Simulation summary

| Formula | Space group | Theory | Size of the change of volume for each H atom added [Å³] |
|---|---|---|---|
| YbPdAl2 | Cmcm, no. 63 | DFT-r2SCAN | 1.2 |
| Gd2Pd2Cd | P4/mbm, no. 127 | DFT-r2SCAN | 2.8 |